At the DSH level, substitutional Y on the Ca site in calcium niobium oxide Ca₂Nb₂O₇ (Fd3̄m, cubic) (on 1 of 8 sublattice sites) (remark: doubtful) shows a net spin moment of the cell of 0.500 μB and a largest spin moment on one atom of 0.127 μB.
According to DFT (PBEsol), substitutional Al on the Nb site (3-fold site) in hexagonal perovskite Nb₄Ba₅O₁₅ (on 1 of 4 sublattice sites) has a net spin moment of the cell of 2 μB and a largest spin moment on one atom of 0.561 μB.
At the MS-B86bl level, a neutral vacancy on the Br sublattice in Y₂O₂BrI (P4mm, tetragonal) (periodic cell with 48 atoms) shows a net spin moment of the cell of 0.999 μB and a largest spin moment on one atom of 0.067 μB.
At the PBEsol+SOC level, a neutral Al vacancy (site 2 of 4) in GaAl7As8 (Amm2) (64-atom cell) (remark: doubtful: the moment doesn't fit the electron count, so bands are partly filled on this k-mesh) shows a net spin moment of the cell of 1.946 μB, a largest spin moment on one atom of 0.183 μB and a largest orbital moment on one atom, in size of 0.002 μB.
According to rMS-RPBEl, substitutional Se on the Cl site in sodium indium chloride Na₃InCl₆ (R3̄, rhombohedral) (on 1 of 18 sublattice sites) has a net spin moment of the cell of 1 μB and a largest spin moment on one atom of 0.536 μB.
According to r²SCAN+rVV10, substitutional Be on the Si site in eulytite (Bi₄Si₃O₁₂) (on 1 of 6 sublattice sites) has a net spin moment of the cell of 2 μB and a largest spin moment on one atom of 0.147 μB.
At the rVV10 level, a neutral native I interstitial in I (P2/c, monoclinic) (periodic cell with 32 atoms) (remark: doubtful: the moment doesn't fit the electron count, so bands are partly filled on this k-mesh) shows a net spin moment of the cell of 0.582 μB and a largest spin moment on one atom of 0.067 μB.
According to AM05, substitutional Hf on the Sc site (site 2 of 2) in scandium lead zirconium oxide Sc₂PbZrO₆ (R3, rhombohedral) (on 1 of 8 sublattice sites) (remark: doubtful) has a net spin moment of the cell of 0.407 μB and a largest spin moment on one atom of 0.013 μB.
According to rVV10, substitutional Ge on the Al site (site 2 of 2) in indium aluminum antimonide InAlSb₂ (R3m, rhombohedral) (on 1 of 8 sublattice sites) (remark: doubtful) has a net spin moment of the cell of 0.261 μB and a largest spin moment on one atom of 0.033 μB.
At the optB88-vdW level, substitutional P on the O site in rutile SnO₂ (P4₂/mnm, tetragonal) (with 12.5% phosphorus) shows a net spin moment of the cell of 0.984 μB and a largest spin moment on one atom of 0.389 μB.
At the DFT (PBEsol) level, a neutral vacancy on the N sublattice (site 4 of 8) in scandium gallium aluminum nitride ScGaAl₆N₈ (Pm, monoclinic) (periodic cell with 32 atoms) (remark: doubtful) shows a net spin moment of the cell of 0.121 μB and a largest spin moment on one atom of 0.011 μB.
According to DFT (LDA), substitutional Si on the B site (site 1 of 2) in BS₂ (P2₁/c, monoclinic) (on 1 of 16 sublattice sites) has a net spin moment of the cell of 1 μB and a largest spin moment on one atom of 0.127 μB.
At the HSEsol level, a neutral native O interstitial in nickel oxide Ni₅O₈ (R3̄m, rhombohedral) (periodic cell with 26 atoms) shows a net spin moment of the cell of 8 μB and a largest spin moment on one atom of 1.750 μB.
According to BLYP, substitutional Ba on the Cs site (site 1 of 2) in cesium rhodium fluoride Cs₃RhF₆ (R3̄, rhombohedral) (on 1 of 9 sublattice sites) has a net spin moment of the cell of 1 μB and a largest spin moment on one atom of 0.391 μB.
According to DFT (r2SCAN), a neutral vacancy on the Cl sublattice (site 2 of 2) in potassium thallium chloride K₂TlCl₃ (Immm, orthorhombic) (periodic cell with 30 atoms) has a net spin moment of the cell of 1 μB and a largest spin moment on one atom of 0.144 μB.
At the r²SCAN+D3(BJ)-ATM level, In substituting for V in LaVO4 (P21/c) (25% In) shows a net spin moment of the cell of 2 μB and a largest spin moment on one atom of 0.872 μB.
At the hybrid DFT (HSE06) level, Sn substituting for As in Rb2NaAs (P63/mmc) (1 in 8) shows a net spin moment of the cell of 1.003 μB.
At the AM05 level, a neutral vacancy on the H sublattice in LiH₂AsOF₆ (Imma, orthorhombic) (periodic cell with 44 atoms) shows a net spin moment of the cell of 1 μB.
At the PBEsol+D3 level, a neutral vacancy on the Ba sublattice (10-fold site) in InBa₃S₄Cl (I4/mcm, tetragonal) (periodic cell with 36 atoms) (remark: doubtful: the moment doesn't fit the electron count, so bands are partly filled on this k-mesh) shows a net spin moment of the cell of 1.757 μB and a largest spin moment on one atom of 0.142 μB.
At the DFT (r2SCAN) level, substitutional H on the O site in rocksalt BaO (Fm3̄m, cubic) (on 1 of 16 sublattice sites) (remark: doubtful) shows a net spin moment of the cell of 0.000 μB and a largest spin moment on one atom of 0.000 μB.
At the DFT (r2SCAN) level, a neutral vacancy on the Ti sublattice (next to 1 F and 5 O) in Ti₄Pb₂O₉F₂ (C2/m, monoclinic) (periodic cell with 34 atoms) shows a net spin moment of the cell of 2 μB and a largest spin moment on one atom of 0.768 μB.
At the DFT (PBEsol) level, substitutional Pb on the In site in silver indium platinum oxide AgInPtO₄ (Imma, orthorhombic) (on 1 of 4 sublattice sites) (remark: doubtful) shows a net spin moment of the cell of 0.331 μB and a largest spin moment on one atom of 0.035 μB.
At the DFT (PBEsol) level, a neutral vacancy on the I sublattice in cesium vanadium iodide CsVI₃ (P6₃/mmc, hexagonal) (periodic cell with 30 atoms) (remark: not the ground state) shows a net spin moment of the cell of 19 μB and a largest spin moment on one atom of 2.892 μB.
At the WC level, substitutional Sb on the Se site in ZnMg₂SSe₂ (Cmc2₁, orthorhombic) (on 1 of 16 sublattice sites) shows a net spin moment of the cell of 1 μB and a largest spin moment on one atom of 0.247 μB.